Mg2AgAlS4(100) surface in I-42m, no. 121, d_slab = 11.3 Å; PBEsol+D3(BJ) (remark: doubtful: it includes the strain energy of another functional's geometry); surface energy 1.19 J/m²
ordered Mg0.25Cd0.75S0.75Se0.25(010) surface in Cm, no. 8, d_slab = 6.2 Å; r2SCAN meta-GGA; surface energy 0.51 J/m²
SrMoO4 in P21/c, (001) surface, 7.0 Å film; r2SCAN meta-GGA; surface energy 0.38 J/m²
Mg5Pd4Ni(110) surface in P4/mmm, no. 123, d_slab = 8.5 Å; MACE-MPA-0 (machine-learned potential); surface energy 1.09 J/m²
TaFeGe(10-10) surface in P-62m, no. 189, d_slab = 16.1 Å; GGA-PBEsol; surface energy 2.82 J/m²
YSc2N3(100) surface in Cmcm, no. 63, d_slab = 17.1 Å; GGA-PBEsol; surface energy 1.61 J/m²
NiAl2(100) surface in I4/mmm, no. 139, d_slab = 6.0 Å; mBEEF (remark: doubtful: it includes the strain energy of another functional's geometry); surface energy 1.60 J/m²
ordered Mg0.5Zn0.5Se(110) surface in Pna2_1, no. 33, d_slab = 10.7 Å; HSE06 hybrid DFT; surface energy 0.56 J/m²
ordered PbSnS0.5Se1.5(110) surface in P4mm, no. 99, d_slab = 11.9 Å; GGA-PBEsol; surface energy 0.21 J/m²
Hf5VRu4 in P4/mmm, (101) surface, 12.6 Å film; r2SCAN meta-GGA (remark: not the ground state; doubtful); surface energy 2.85 J/m²
KAs(001) surface in P2_12_12_1, no. 19, d_slab = 17.3 Å; HISS (remark: doubtful: it includes the strain energy of another functional's geometry); surface energy 0.20 J/m²
Ba2AgSbO6(100) surface in I4/m, no. 87, d_slab = 5.6 Å; MS0 (remark: doubtful: it includes the strain energy of another functional's geometry); surface energy 0.88 J/m²
FeCo5(110) surface in P4/mmm, no. 123, d_slab = 5.2 Å; vdW-DF-C09 (remark: doubtful: it includes the strain energy of another functional's geometry); surface energy 3.46 J/m²
Ag2HgBr4(101) surface in I-42m, no. 121, d_slab = 5.4 Å; HSE06 hybrid DFT; surface energy 0.07 J/m²
RuCoAl(001) surface in Cmcm, no. 63, d_slab = 6.4 Å; GGA-PBEsol; surface energy 2.08 J/m²
Nb2Co3Sn(10-10) surface in P6_3/mmc, no. 194, d_slab = 8.6 Å; r2SCAN meta-GGA; surface energy 2.63 J/m²